DFT results

1. gallium aluminum arsenide GaAl₂As₃ (space group I4̄m2): HSE06 calculated band gap 2.06 eV
2. Be₂PO₃N (space group P2₁/m): HSE06 calculated band gap 6.55 eV
3. alpha-Ca₃N₂: HSE06 calculated band gap 2.05 eV [experiment: band gap 1.55 eV (α, anti-bixbyite)]
4. Zr₄O₅N₂ (space group Aea2): HSE06 calculated band gap 3.84 eV
5. PtSiP (space group P2₁/c): HSE06 calculated band gap 0.60 eV
6. bismuth oxide BiO₂ (space group P6₃/mmc), no spin: r2SCAN calculated band gap 0.00 eV [experiment: BiO2 (monoclinic, C2/c): optical gap 2.0 eV (powder, UV-Vis diffuse reflectance)]
7. niobium beryllium silicide Nb₂BeSi₃ (space group Amm2): r2SCAN calculated band gap 0.00 eV
8. nickel hafnium sulfide NiHf₂S₄ (space group Cm): r2SCAN calculated band gap 0.30 eV
9. La-Rh compound La₅Rh₃ (space group Pnma): r2SCAN calculated band gap 0.00 eV
10. magnesium gallium tin nitride MgGa₂SnN₄ (space group I4̄2m): HSE06 calculated band gap 2.40 eV
11. SiS2 (space group I-42d): HSE06 calculated band gap 3.99 eV
12. rubidium silver hydride RbAgH₃ (space group I4/mmm): r²SCAN+rVV10 calculated band gap 1.02 eV
13. Be₅CO₅ (space group Imm2): DD-r²SCANH calculated band gap 5.09 eV
14. ScSbTe₃ (space group Fddd): HSE06 calculated band gap 0.85 eV
15. HgCd₃In₂As₂S₄ (space group Pmn2₁): HSE06 calculated band gap 0.55 eV
16. Mg₃GeSb₄(BF₄)₄F₁₈ (space group R3̄): r²SCAN+rVV10 calculated band gap 5.87 eV
17. WTeSe (space group P6̄m2): HSE06+D3 calculated band gap 1.12 eV
18. LuIrSe2S (space group Pnma): HSE06+D3 calculated band gap 1.79 eV
19. Zn₂SnP₂Te (space group I4̄m2): r2SCAN calculated band gap 0.85 eV
20. LiBSe₂ (space group P4̄m2): r²SCAN+rVV10 calculated band gap 1.46 eV
21. copper cadmium indium sulfide CuCd₂InS₄ (space group I4̄): r²SCAN+rVV10 calculated band gap 0.62 eV
22. InAlSe3 (space group Cmc21): an optimally tuned hybrid with spin-orbit coupling calculated band gap 2.15 eV
23. AlAsO₄ (space group Cmmm): HSE06 calculated band gap 3.74 eV
24. NiPtSe₂Br₂ (space group P3̄m1): HSE06 calculated band gap 1.74 eV